Simulation summary

When Mn diffusion in bulk hcp Ru is calculated with r2SCAN (remark: this method missed its lab check), the migration barrier of the Mn_Ru–V_Ru complex is 2.22 eV.